Within scalar-relativistic LDA, an isolated F⁰–W⁰ atom pair (collision: head-on, energy: CM frame, electronic state: lowest found) (remark: not checked against measurements) is found to have a distance of closest approach (at 300 eV) of 0.691 Å, a distance of closest approach (at 1000 eV) of 0.4939 Å and a distance of closest approach (at 3000 eV) of 0.3378 Å.

gaseous AlC8H20N, the monomer of Al2(NEt2)2(tBu)2H2 (from the crystal with space group P21/c, 2 formula units per primitive cell, hypothetical packing copied from the Ga analogue) was studied in rev-vdW-DF2, where its dipole moment equals 1.05 D.

Copper on the titanium site (Cu<sub>Ti</sub>) in tetragonal SrTiO<sub>3</sub> (charge -1, spin 1, about C1 symmetry, nucleus: Sr with 12 O at 2.67 to 2.87 Å, 3.34 Å from the atom with the most spin, mean of 6 alike) was studied in r²SCAN on HSE06 geometries (remark: some of the distortion may be the host's own), where its quadrupole coupling eQVzz/h of ⁸⁷Sr equals -4.72 MHz and its net spin on the atom (in its Voronoi cell) equals -0.002 electrons.

gaseous SnF4(NH3)⁺ (doublet, in loosely held pieces, cation of: amminetetrafluorotin) was studied in ωB97X-D3(BJ), where its Hirshfeld charge on the Sn atom equals 1.04 e, its least positive Hirshfeld charge on one F atom equals -0.22 e, its most positive Hirshfeld charge on one F atom equals -0.21 e, its Hirshfeld spin population on the Sn atom equals 0.00 and its Hirshfeld spin population on each F atom equals 0.00.

the aqueous equilibrium [Cu(H2O)6]²⁺ + C2H3N3 ⇌ [Cu(C2H3N3)(H2O)5]²⁺ + H2O (ligand, in any protonation state: 1,2,3-triazole) was studied in PBE0-D3(BJ)/SMD//B3LYP-D4 with 12 explicit outer waters (remark: the same calculation in ωB97M-V/SMD missed its lab check; the method's mean absolute error on like measurements is 2.2 log units), where its log10 of the binding constant at 25 °C equals 2.8.

an O vacancy holding one H in amorphous In-Ga-Zn oxide (In:Ga:Zn = 3:2:1) (charge +1, with H bonded to In at 1.93 Å, In at 1.97 Å, and 2.66 Å from the nearest O) was studied in r2SCAN (remark: a learned potential made the glass; this method's wavenumbers just missed their lab check), where its highest harmonic wavenumber of H equals 1204 cm-1 and its Bader charge of H equals -0.46 e.

Within B3LYP-D4/C-PCM, V–O bond cleavage in VO(OH)<sub>2</sub>-OVO(OH)<sub>2</sub> (a cluster model of V<sub>2</sub>O<sub>5</sub>) by OH⁻ in aqueous solution (explicit solvation by 3 extra waters, 1 molar etchant, hydrolytic mechanism) (remark: this method missed its lab check; the metal has fewer neighbors than in many solids, so may react far more easily than its film; the metal may hold too few waters; ωB97M-V's barriers on metals are below measured ones; forms with a further bridge, which can be much lower, were left out) is found to have a Gibbs energy rise at 25 °C (between the two points that set ωB97M-V's barrier) of 48.5 kJ/mol.

Within ωB97M-V//ωB97X-D3(BJ), formation of the H⁺ fragment ion from gaseous SiHF<sub>2</sub>⁺ by neutral loss of SiF<sub>2</sub> (remark: not checked against measurements) is found to have a dissociation energy at 0 K of 6.74 eV.